Simulation summary

Crystal  Space group  Method  Interband part of Im ε(ω) at a photon energy of 3 eV  Interband part of Im ε(ω) at a photon energy of 5 eV
Ca3Mg7Au4  C2/m  r2SCAN  4.2  3.8